In at the coincidence interface of Mo(110) with Si-terminated 3C-SiC(111), one solute atom per 0.84 nm², matched at 6:5 surface cells, rotated by 19.5°, SiC strained by 2.3% and 0.2% | GGA-PBEsol (remark: the same calculation in r2SCAN missed its lab check; an idealized interface, with no sites tried inside the SiC; includes a transfer of charge that parted faces wouldn't have) | Rice-Wang change in the work of separation per solute atom (negative if embrittling) (solute on the SiC fracture surface): -2.45 eV
V at the coincidence interface of Cu(111) with bcc Ta(110), one solute atom per 0.78 nm², matched at 14:10 surface cells, rotated by 10.2°, Ta strained by 3.1% and -2.7% | RPBE (remark: the same calculation in r2SCAN missed its lab check; an idealized interface, with no sites tried inside the Ta; the conductor would break within itself first) | Rice-Wang change in the work of separation per solute atom (negative if embrittling) (solute on the Cu fracture surface): 0.47 eV
Li at the Mo Σ3 (111) symmetric tilt GB with [1-10] tilt axis (bcc), one solute per 0.69 nm² of boundary area | GGA-PBEsol (remark: only its sign in r2SCAN was checked against measurements) | Rice-Wang change in the work of separation per solute atom (negative if embrittling) (solute at its most stable site on either fracture surface): -1.62 eV
Mn substituting for Si at the (131) twin boundary in C54 TiSi2, one solute atom per 0.73 nm², with a the shortest axis and c the longest | r²SCAN (remark: not checked against measurements) | Rice-Wang change in the work of separation per solute atom (negative if embrittling) (solute at its most stable site on either fracture surface): -0.33 eV | change in the work of separation per area (solute at its most stable site on either fracture surface): -0.07 J/m² | free-surface segregation energy from a substitutional site in bulk TiSi2 (negative if bound) (solute at its most stable site on either fracture surface): -1.12 eV